First-principles data

[rev-vdW-DF2//r²SCAN+rVV10] bixbyite-type In2O3(111) prehydroxylated with 3.4 OH/nm² in bridge sites, after uptake of 4.5 HF/nm², 1.78 nm^2 surface supercell (remark: a rebuilt layer, which a real surface needn't reach): change in the vacuum level from the unmodified surface, with potentials aligned deep in the slab = 1.17 eV
[r²SCAN+rVV10] tetragonal (P42/nmc) HfO2 with Cd on 9.38% of the cation sites and compensating vacancies on 4.69% of the O sites, stress-free, one quasi-random Hf29Cd3O61 cell (remark: not checked against measurements; the tetragonal cell is distorted, and is tetragonal only on average): shortest edge length of the pseudo-cubic unit cell = 5.087 Å, median of the three pseudocubic lattice parameters = 5.087 Å, longest pseudocubic axis = 5.130 Å